First-principles data

[r²SCAN] monoclinic distrontium diphosphate (C2/m, no. 12): E(VB) − E(VB−1) = 0.15 eV
[r²SCAN] Ca2ZrSi4O12 (P21/m): E(VB) − E(VB−1) = 0.00 eV
[r²SCAN+rVV10] tetragonal HgIRb (P4/nmm, no. 129): E(VB) − E(VB−1) = 0.48 eV
[r²SCAN] monoclinic Ba2F2O2 (P2_1/c, no. 14): E(VB) − E(VB−1) = 0.32 eV
[r²SCAN] hexagonal N2SeTh2 (P6_3/mmc, no. 194): E(VB) − E(VB−1) = 0.00 eV
[r²SCAN+rVV10] monoclinic Cl3LiNaTl (P2_1/m, no. 11): E(VB) − E(VB−1) = 0.00 eV
[r²SCAN] Ca2AgGaF8 (Cmmm): E(VB) − E(VB−1) = 0.85 eV
[r²SCAN+rVV10] monoclinic C4H11N2O6P (P2_1, no. 4): E(VB) − E(VB−1) = 0.02 eV
[r²SCAN] monoclinic Ca3K2O10Si3 (C2/c, no. 15): E(VB) − E(VB−1) = 0.00 eV
[r²SCAN] UTa2O8 (C2/m): E(VB) − E(VB−1) = 0.05 eV
[r²SCAN+rVV10] C12H10O4PbS2 (C2/c): E(VB) − E(VB−1) = 0.00 eV
[r²SCAN] orthorhombic CuKS4Tb2 (Cmcm, no. 63): E(VB) − E(VB−1) = 0.08 eV
[r²SCAN+rVV10] orthorhombic Br4In3Rb (Cmmm, no. 65): E(VB) − E(VB−1) = 0.96 eV
[r²SCAN+rVV10] C13H9AgN4O3 (Cc): E(VB) − E(VB−1) = 0.00 eV
[r²SCAN+rVV10] Na2SrAg2Sb2 (R-3m): E(VB) − E(VB−1) = 0.00 eV
[r²SCAN+rVV10] orthorhombic AlAs3Ba3 (Cmce, no. 64): E(VB) − E(VB−1) = 0.00 eV
[r²SCAN+rVV10] triclinic C17H15BrO3 (P-1, no. 2): E(VB) − E(VB−1) = 0.19 eV
[r²SCAN] monoclinic O6Pb2SbTm (C2/m, no. 12): E(VB) − E(VB−1) = 0.38 eV
[r²SCAN] inverse spinel magnesium indate (Imma, no. 74): E(VB) − E(VB−1) = 0.00 eV
[r²SCAN] orthorhombic AgCaF3 (Pnma, no. 62): E(VB) − E(VB−1) = 0.00 eV
[r²SCAN] orthorhombic BGaMgO4 (Cmcm, no. 63): E(VB) − E(VB−1) = 0.28 eV
[r²SCAN+rVV10] SnSb3As (Cc): E(VB) − E(VB−1) = 0.13 eV
[r²SCAN+rVV10] tetragonal ordered SrTe0.5Se0.5 (P4/mmm, no. 123): E(VB) − E(VB−1) = 0.00 eV
[r²SCAN] trigonal As2BaCeO8 (P-3, no. 147): E(VB) − E(VB−1) = 0.00 eV
[r²SCAN] orthorhombic B3H12KN2 (Cmcm, no. 63): E(VB) − E(VB−1) = 0.00 eV
[r²SCAN+rVV10] C10H9N3O3 (P-1): E(VB) − E(VB−1) = 0.02 eV
[r²SCAN+rVV10] trigonal AgBr6CeCs (P-31c, no. 163): E(VB) − E(VB−1) = 0.00 eV
[r²SCAN+rVV10] triclinic C32H16Cl2GeN8 (P-1, no. 2): E(VB) − E(VB−1) = 1.11 eV
[r²SCAN+rVV10] C26H26S2 (P-1): E(VB) − E(VB−1) = 0.11 eV
[r²SCAN] monoclinic Al9BO19Si2 (Cm, no. 8): E(VB) − E(VB−1) = 0.24 eV
[r²SCAN] orthorhombic CuS4TlTm2 (Cmcm, no. 63): E(VB) − E(VB−1) = 0.00 eV
[r²SCAN] trigonal AgAlF6Mg (P-31c, no. 163): E(VB) − E(VB−1) = 0.00 eV